Q: What does r2SCAN+rVV10 give for PtTl (No. 191)?
A: The volume per atom is 21.5 Å^3/atom.

Q: What does r2SCANh give for Al32BiAs31 (No. 215)?
A: The D_calc is 3.83 g cm⁻³ and the E_hull (compound itself excluded from the hull) is 8 meV/atom.

Q: What does r²SCAN give for the (001) surface of Mn2Fe3Ga3 (Pmmm)?
A: The surface energy per unit area is 1.32 J m-2.

Task: estimate the r²SCAN result for Zn5InGaO8 (No. 11).
Answer: bulk elastic modulus 156 GPa

Task: estimate the r²SCAN result for Ca4CdO5 (No. 87).
Answer: E_f -2.84 eV atom⁻¹

Q: What does HSE06 give for SrTh3CN3 (R3m)?
A: The net magnetization is 0.00 μ_B/atom.

Task: estimate the r²SCAN result for MoSb2O8 (No. 2).
Answer: volume per atom 11.8 Å^3/atom

Task: estimate the r²SCAN result for Li3FeN2 (No. 72).
Answer: modulus of rigidity 76 GPa and modulus of elasticity in tension 179 GPa